Computed values

At the RPBE level, a periodically ordered alloy containing 1 Ru_Mo per 16 Mo lattice sites in Mo (Im-3m) (neutral Mo15Ru cell of symmetry Pm-3m) shows an average cell edge a reduced to the host unit cell of 3.168 Å.
At the ωB97X-D3(BJ) level, the transition structure for the gas-phase insertion reaction between Pt(CH3)2(CO)2 and SiF2 to give Pt(SiF2CH3)(CH3)(CO)2 (singlet path) shows an unsigned imaginary frequency νi of 292 1/cm and a Hirshfeld partial charge summed over the first reactant's atoms of 0.10 e.
According to HSE06 on r2SCAN+rVV10 geometries, an isolated slab with 5 metal-atom layers built from bulk ferroelectric Pca21 ZrO2 in the (001) orientation (polar axis c, bare, faces named by its polarization as cut) (remark: not checked against measurements; the film left that phase as it relaxed, and what it became depends on the search) has a slab energy in excess of the bulk crystal divided by the total area of both surfaces of 1.378 J m-2, a ΔE vs. bulk monoclinic (P21/c) of 521.9 meV per cation and an E_vac at the face with positive polarisation charge referenced to E_vac at the face with negative polarisation charge of -0.04 eV.
According to HSE06 hybrid DFT, near-interface V_Ge in a SiO2/Si0.5Ge0.5(001) stack (Si0.5Ge0.5 strained to the Si lattice) (9.0 Å into the Si0.5Ge0.5 from interface 2, at a site bonded to 2 Ge + 2 Si, Fermi level at the VBM of Si0.5Ge0.5, against Ge) (remark: one site in one model; a nearby site is lower; a lower state of another sort isn't counted; not converged with the cell's size; not checked against measurements) has an E_form(q = -2) of 3.98 eV.
At the HSE06 hybrid DFT level, a substitutional Se impurity (Se_C) in cubic diamond (C) (charge +1, spin 1/2, about Cs symmetry, nucleus: C with 4 C at 1.54 to 1.57 Å, 2.93 Å from the atom with the most spin) shows a smallest-magnitude principal component of the carbon-13 HFC tensor of 33.7 MHz, a middle principal component of the carbon-13 HFC tensor (ordered by magnitude) of 34.3 MHz, a ¹³C hyperfine tensor eigenvalue with the largest absolute value of 36.9 MHz and a core spin-polarisation contribution to the ¹³C Fermi contact term of 0.07 MHz.
According to harmonic transition-state theory on optB88-vdW//rev-vdW-DF2, the elementary step Ir(hfac)(CO)2* → Ir(CF3C(O)CC(CF3)O)(CO)2* + H* on B-precovered Ir(211) (2.2 B/nm²) (1.82 nm² cell, hfac: hexafluoroacetylacetonate) (remark: the same calculation in rev-vdW-DF2 missed its lab check on clean surfaces' barriers; may be too fast, as any rise to the separated fragments isn't counted) has a lg(k_fwd/s⁻¹) at 200 °C of 0.9, a lg(k_fwd/s⁻¹) at 300 °C of 3.0, a lg(k_fwd/s⁻¹) at 400 °C of 4.5 and a log₁₀ of the surface reaction probability per collision from the gas phase at 300 °C of 0.0.
At the GGA-PBEsol level, the band of the torsion of CH3 bonded to C (mixed with the Hf-N stretch of N bonded to two C and Hf; one mode per cell) at the reacting site before the step (O)2Hf(NEtMe)2* + H2O → (O)2Hf(NEtMe)(OH)* + HNEtMe (earlier: Hf(NEtMe)4 binds at O-H and loses NEtMe as HNEtMe, then the grafted group loses NEtMe as HNEtMe to another O-H) on amorphous SiO2 with 4.1 OH per nm² (1.5 nm² cell) (remark: not checked against measurements; one small patch, and a learned potential made the glass; less sure, as it couples to atoms that were held; rough, from few k-points) shows a sum of the two in-plane components of the infrared intensity per cell of 46 km/mol.
According to rev-vdW-DF2, a GaSe multilayer of 4 layers stacked AbbA-CaaC-BccB-CbbC (sites lettered from the bottom, anions in capitals) (remark: not checked against measurements) has an average electrostatic potential at the atoms of layer 2 relative to those of layer 1 (layers numbered from the bottom) of 36.7 mV, an average electrostatic potential at the atoms of layer 3 relative to those of layer 2 (layers numbered from the bottom) of 24.2 mV and an average electrostatic potential at the atoms of layer 4 relative to those of layer 3 (layers numbered from the bottom) of -12.8 mV.
At the HSE06 on r2SCAN geometries level, an O atom (bonded to 1 In and 2 Ga; 3.57 Å from the defect) at an O vacancy (charge 0; the missing O was bonded to 1 In and 2 Ga; nearest metals Ga at 1.6 Å, Ga at 2.1 Å, In at 2.2 Å, Ga at 3.0 Å and Ga at 3.3 Å) in amorphous indium gallium oxide with an atomic In:Ga ratio of 1:5 (remark: such values missed their lab check; a learned potential made the glass) shows an electric quadrupole coupling constant C_Q of the O-17 nucleus of 5.50 MHz.
At the HSE06 hybrid DFT level, interstitial hydrogen near the 4H-SiC(0001)/Al2O3 interface (2.5 Å into the 4H-SiC from interface 2, the C face, (000-1), of 4H-SiC against Al2O3, bonded to 1 C + 1 Si at charge +1, bonded to 1 C at charge -1) (remark: one site in one model; a metastable level; this method missed its lab check; includes rebonding) shows an E_vert(+1 → 0) − EV in 4H-SiC of 3.01 eV, an ionic relaxation energy in charge state 0 after a vertical transition from charge state +1 of 1.01 eV, an E_vert(0 → +1) − EV in 4H-SiC of 0.78 eV, an ionic relaxation energy in charge state +1 after a vertical transition from charge state 0 of 1.22 eV and a configuration coordinate displacement ΔQ for the +1/0 transition of 2.9 amu^½ Å.
At the RPBE//rev-vdW-DF2 level, an adlayer of atomic N on Al/Cu-terminated θ-CuAl2(101) (1.41 nm² cell) (remark: not checked against measurements; the surface itself rearranges; lies above a mixture of thinner and denser layers in rev-vdW-DF2) shows a mean reaction energy per adsorbate for forming the adlayer from N2(g), at 8.5 nm⁻² of -0.52 eV.
According to GGA-PBEsol, rs-SrO (16-f.u. supercell, 1 Sr replaced with Be) (stress-free, space group R3m, pseudocubic axes a ≤ b ≤ c, single domain at 0 K and fixed strain) (remark: the same calculation in r2SCAN+rVV10 missed its lab check) has a mean static relative permittivity of 17.6, a static dielectric constant along a of 17.6, an εb(0) of 17.6 and a static dielectric tensor component εcc of 17.6.
At the HSE06 hybrid DFT level, SH added to a Si dangling bond backed by two N and one O, near the interface between Si2N2O and the (001) face of Si (3.4 Å into the amorphous Si2N2O from interface 2) (remark: one site in one model; the site was built around H, so may be tight; a lower structure may be missing; its depth differs with its charge; not checked against measurements) shows a passivation reaction energy (negative if exothermic) exchanging atoms with orthorhombic S8 and H2 molecules (Fermi level at mid-gap of Si) of 1.28 eV and an energy of the passivation reaction consuming H2S and liberating 1/2 H2, for a Fermi level in the middle of the Si gap (negative values exothermic) of 1.71 eV.
According to ωB97M-V/C-PCM//B3LYP-D4 with no outer waters, the aqueous complexation reaction [Mn(H2O)6]³⁺ + HPO4²⁻ = [Mn(H2PO4)(OH)(H2O)4]⁺ + H2O (ligand, in any protonation state: phosphate) (remark: the same calculation in ωB97M-V/SMD missed its lab check) has a lg K for complex formation at 25 °C of 53.7.
According to r2SCAN meta-GGA, the Ag interstitial (Ag_i) in sapphire (Al2O3) (charge +1) (remark: such values missed their lab check; metastable, as the same atoms form a lower defect) has a mean initial-state O 1s binding energy shift of 6 atoms at 2.2 Å from the defect centre, relative to the pristine crystal of 0.65 eV and an initial-state O 1s core-level binding energy shift relative to the pristine crystal for an atom 3.3 Å from the defect center of 0.53 eV.
At the LC-ωPBE-D3(BJ)/SMD//B3LYP-D4 level, the aqueous cleavage of the Si-O bond of SiF-O at a bridgehead of the cage Si(OSiH2O)3SiH (a cluster model of SiO2) by HF2⁻ (3 further explicit waters, etchant at 1 mol/L, associative path) (remark: this method missed its lab check) shows a Gibbs free energy barrier at 25 °C (largest rise from the reactants or any preceding minimum) of 51.7 kJ/mol and a lg(k/s⁻¹) per bond from Eyring theory at 25 °C and c(etchant) = 1 mol/L of 3.7.